{"formula": "F6 Na3 Tl1", "sg": "P2₁/c", "xc": "r2SCAN+rVV10", "total magnetic moment per atom [μ_B/atom]": 0.00}
{"formula": "Ir1 Os2 W1", "sg": "Cmcm", "xc": "DFT-r2SCAN", "total magnetic moment per atom [μ_B/atom]": 0.00}